First-principles data

Compound & Symmetry & Case & Theory & Remark & Result \\
\hline
anti-PbCl2-type Cs2S & - & positive charge carriers (holes) & HSE06 + SOC & - & 300 K Seebeck coefficient when doped to 1e+18 carriers per cubic centimeter 656 μV K⁻¹; 300 K Seebeck coefficient when doped to 1e+19 carriers per cubic centimeter 458 μV K⁻¹; 300 K Seebeck coefficient when doped to 1e+20 carriers per cubic centimeter 268 μV K⁻¹; 300 K Seebeck coefficient when doped to 1e+21 carriers per cubic centimeter 109 μV K⁻¹ \\
C14H8Ag2N8 & #2 & positive charge carriers (holes) & HSE06 + SOC & - & 300 K Seebeck coefficient when doped to 1e+18 carriers per cubic centimeter 716 μV K⁻¹; 300 K Seebeck coefficient when doped to 1e+19 carriers per cubic centimeter 518 μV K⁻¹; 300 K Seebeck coefficient when doped to 1e+20 carriers per cubic centimeter 320 μV K⁻¹; 300 K Seebeck coefficient when doped to 1e+21 carriers per cubic centimeter 128 μV K⁻¹ \\
ZnIn2SeS3 & #1 & n-type carriers & HSE06 + SOC & - & 300 K Seebeck coefficient when doped to 1e+18 carriers per cubic centimeter -292 μV K⁻¹; 300 K Seebeck coefficient when doped to 1e+19 carriers per cubic centimeter -120 μV K⁻¹; 300 K Seebeck coefficient when doped to 1e+20 carriers per cubic centimeter -32 μV K⁻¹ \\
Na2GeTeO6 & #163 & positive charge carriers (holes) & r2SCAN + SOC & The holes are so heavy that they may hop rather than move in bands, which the calculation assumes & 300 K Seebeck coefficient when doped to 1e+18 carriers per cubic centimeter 876 μV K⁻¹; 300 K Seebeck coefficient when doped to 1e+19 carriers per cubic centimeter 678 μV K⁻¹; 300 K Seebeck coefficient when doped to 1e+20 carriers per cubic centimeter 480 μV K⁻¹; 300 K Seebeck coefficient when doped to 1e+21 carriers per cubic centimeter 281 μV K⁻¹ \\